Computed values

| compound | space group | case | functional | remark | initial-state Mo 3d binding-energy shift from the perfect crystal (one atom 2.5 Å from the defect's centre, the lower in value of 2 sorts there) [eV] | initial-state Mo 3d binding-energy shift from the perfect crystal (mean over 2 atoms 2.5 Å from the defect's centre, the higher in value of 2 sorts there) [eV] | initial-state S 2p binding-energy shift from the perfect crystal (mean over 3 atoms 3.0 Å from the defect's centre) [eV] | initial-state S 2p binding-energy shift from the perfect crystal (mean over 2 atoms 3.2 Å from the defect's centre) [eV] | initial-state S 2p binding-energy shift from the perfect crystal (mean over 2 atoms 3.5 Å from the defect's centre) [eV] | initial-state S 2p binding-energy shift from the perfect crystal (mean over 2 atoms 3.6 Å from the defect's centre) [eV] |
|---|---|---|---|---|---|---|---|---|---|---|
| molybdenite (molybdenum disulfide) | P6_3/mmc | Cl–H defect pair (Cl_S–H_i), 2H, expt. lattice, 0 charge state | r2SCAN | such values missed their lab check, which had only other elements | -0.70 | 0.19 | -0.03 | 0.03 | 0.08 | 0.01 |